| Formula | Symmetry | Case | Functional | Remark | Total magnetization of the cell [μB] | Largest single-site spin moment (m_max) [μB] |
|---|---|---|---|---|---|---|
| Ba2Ge | Pnma | substitutional Al on the Ge site, 1 in 8 | RPBE | doubtful | 0.390 | 0.025 |
| BaSrTi2O6 | R3m | neutral Ti vacancy (site 1 of 2), 30-atom cell | DFT-PBE | doubtful: the moment doesn't fit the electron count, so bands are partly filled on this k-mesh | 2.525 | 0.497 |
| GaAlAs2 | Cm | neutral As vacancy (site 2 of 6), 36-atom cell | DFT-r2SCAN | doubtful | 0.143 | 0.011 |
| W3MoSe8 | Pmm2 | substitutional Cl on the Se site (site 2 of 4), 1 in 16 | DFT (LDA) | doubtful: the cell's symmetry or starting geometry may have kept it from a lower structure | 0.000 | 0.000 |
| InGa3Al2P6 | P3m1 | substitutional Si on the Ga site (site 2 of 3), 16.7% Si | DFT-PBE | doubtful | 0.127 | 0.019 |
| SnSi2 | P3m1 | neutral Sn vacancy (site 2 of 2), 24-atom cell | DFT-r2SCAN | - | 0.001 | 0.000 |
| MgPb3O4 | P4mm | substitutional Tl on the Pb site (site 3 of 3), 1 in 12 | PBEsol0 | doubtful | 0.250 | 0.042 |
| Hf3TiO8 | I-42m | neutral interstitial H, 24-atom cell | PBE+U | - | 1 | 0.721 |